melt-quenched amorphous Sn$_{0.7}$Zr$_{0.3}$O$_{2}$; r2SCAN with HSE06's shift (remark: a learned potential made the glass); calculated Tauc gap 3.20 eV; refractive index n at λ = 633 nm 2.086
melt-quenched amorphous Ti$_{0.62}$Hf$_{0.38}$O$_{2}$; r2SCAN with HSE06's shift (remark: a learned potential made the glass); calculated Tauc gap 4.11 eV; refractive index n at λ = 633 nm 2.290